WSi$_{2}$ (I4/mmm), migration of the F interstitial, (001) in-plane diffusion, highest-lying saddle configuration, fluorine neighboured by 2 Si and 1 W by DFT (r2SCAN) (remark: rough, from a coarse k-mesh) -> relaxation volume 14.4 Å^3
4H-SiC, defect pair of a Be atom occupying a Si lattice site and a Ga atom occupying a Si lattice site, most stable geometry for each charge state by HSEsol (remark: the spin is unsure; not checked against measurements) -> relaxation volume in charge state -1 with the Fermi level at the valence band maximum 3.2 Å^3, Ω$_{rel}$ for q = -1 with E$_{F}$ at the conduction-band minimum 2.8 Å^3, ∂E^f/∂ε$_{biax}$, (001) plane, tensile ε > 0, q = -1, E$_{F}$ = VBM 15 meV/%, strain derivative of the defect formation energy for uniaxial stress along [100] (tensile strain positive), charge state -1, E$_{F}$ at the VBM, minimum over defect orientations -55 meV/%, maximum strain derivative of the defect formation energy over orientations, uniaxial tension along [100], charge state -1, Fermi level at the VBM 106 meV/%
zircon-type ZrSiO$_{4}$, Ru at an interstitial site, ground-state configuration along the migration path by DFT (PBEsol) (remark: a rival form or path lies close; not checked against measurements) -> relaxation volume in charge state +1 with the Fermi level at the valence band maximum 8.7 Å^3, Ω$_{rel}$ for q = +1 with E$_{F}$ at the conduction-band minimum 12.9 Å^3
α-quartz SiO$_{2}$, defect pair of a B atom occupying a Si lattice site and a N atom occupying an O lattice site, most stable geometry for each charge state by DFT (r2SCAN) (remark: the spin is unsure; not checked against measurements) -> relaxation volume in charge state 0 -7.3 Å^3
alpha-Al2O3 (R-3c), Y on Al's site next to a vacancy of Al, in its lowest form at each charge by DD-r²SCAN (remark: not checked against measurements) -> relaxation volume in charge state -3 with the Fermi level at the valence band maximum 19.8 Å^3, Ω$_{rel}$ for q = -3 with E$_{F}$ at the conduction-band minimum -4.3 Å^3, ∂E^f/∂ε$_{biax}$, (001) plane, tensile ε > 0, q = -3, E$_{F}$ = VBM -695 meV/%, strain derivative of the defect formation energy for uniaxial stress along [100] (tensile strain positive), charge state -3, E$_{F}$ at the VBM, minimum over defect orientations -287 meV/%, maximum strain derivative of the defect formation energy over orientations, uniaxial tension along [100], charge state -3, Fermi level at the VBM -179 meV/%
monoclinic ZrO2 (P21/c), Nb on Zr's site next to Sr on Zr's site, in its lowest form at each charge by DD-r²SCAN (remark: not checked against measurements) -> relaxation volume in charge state -1 with the Fermi level at the valence band maximum 9.3 Å^3, Ω$_{rel}$ for q = -1 with E$_{F}$ at the conduction-band minimum 9.0 Å^3, ∂E^f/∂ε$_{biax}$, (001) plane, tensile ε > 0, q = -1, E$_{F}$ = VBM -182 meV/%, strain derivative of the defect formation energy under uniaxial tension along [100], charge state -1, Fermi level at the VBM -86 meV/%
beta-Si3N4 (P63/m), C on Si's site next to Hf on Si's site, in its lowest form at each charge by hybrid DFT (HSE06) (remark: not checked against measurements) -> relaxation volume in charge state +1 with the Fermi level at the valence band maximum 6.8 Å^3, Ω$_{rel}$ for q = +1 with E$_{F}$ at the conduction-band minimum 9.0 Å^3